First-principles data

CaMgS2 (space group Pmma) by r2SCAN -> bulk modulus 69 GPa
Sr2FeTiO6 (space group Fm-3m) by r2SCAN -> volume 11.6 Å³/atom
Hf4Pt4InSn3 (space group P-43m) by r2SCAN -> bulk modulus 150 GPa
PtTiCl6 (space group Fdd2) by r2SCAN+U -> shear modulus 4 GPa, Young's modulus 10 GPa
K4Hf3Ti9N16 (space group Pm) by r2SCAN -> shear modulus 109 GPa, Young's modulus 270 GPa
TiMnFe4Si2 (space group R-3m) by r2SCAN -> net moment 0.38 μB/atom
Ti4Ge7MoF32 (space group P1) by r2SCAN+U+rVV10 -> volume 14.4 Å³/atom
BaPdGe (space group P213), (210) surface by r2SCAN -> work function 3.07 eV
antiperovskite Sr3PbO(110) (space group Pm-3m) by r2SCAN (remark: on (110), N next to Sr, H to O and Sr) -> barrier to splitting adsorbed NH3 in r2SCAN 0.17 eV, transition-state energy for splitting NH3 in r2SCAN -0.47 eV
La2Hf3N6(131) (space group C2/m) by r2SCAN -> surface energy 0.92 J/m2
Cu12Co2Te13 (space group P1) by r2SCAN -> largest atomic moment 1.91 μB, magnetisation 0.00 T, size of the spin polarisation at Fermi level 0.00 %, lead of parallel spins over the best other order -18 meV per magnetic atom
Sc3Te4 (space group Cmmm) by r2SCAN+rVV10 -> energy of formation -1.44 eV/atom
Ge16IF31 (space group P1) by r2SCAN+D4 -> volume 17.4 Å³/atom
IrPt3Si2(10-11) (space group P-62m) by r2SCAN (remark: perhaps lowered by a distortion) -> surface energy 1.47 J/m2
CuAl2O4 (space group I4_1/amd) by r2SCAN+U+rVV10 -> bulk modulus 209 GPa
BaLa3SbTe3 (space group P6_3mc) by r2SCAN+rVV10 -> shear modulus 26 GPa, Young's modulus 66 GPa